Simulation summary

* BaAgZn [P-6m2], (0001) surface, ending in half a plane of Ba over AgZn: r2SCAN E_surf 0.7 J/m^2
* CaCo3(P2O7)2 [P21/c], (10-1) surface, ending in half a plane of O over Co, O (out of PO), O, P (out of PO), half a plane of O and O: r²SCAN+U on-site magnetic moment μ of the outermost Co atoms 2.43 μB